First-principles data

Pb6ZrO8 [P21/c, no. 14]
functional: SCAN
mean atomic volume: 19.5 Å^3/atom

LiLuTi2O6 [Pnma, no. 62]
functional: r²SCAN
mean atomic volume: 10.1 Å^3/atom

NiBeP [Pnma, no. 62]
functional: r²SCAN
mean atomic volume: 11.6 Å^3/atom

Mg8CuAg7Sb8 [F-43m]
functional: r²SCAN+rVV10
mean atomic volume: 22.3 Å^3/atom

Ta4MoSe10 [P-3m1, no. 164]
functional: rev-vdW-DF2
mean atomic volume: 21.4 Å^3/atom

GaO [Pnnm, no. 58]
functional: r²SCAN
mean atomic volume: 15.4 Å^3/atom

GaAl2P3 [Amm2]
functional: r²SCAN
mean atomic volume: 21.1 Å^3/atom

BaCdSiS4 [Ama2, no. 40]
functional: PBEsol
mean atomic volume: 25.4 Å^3/atom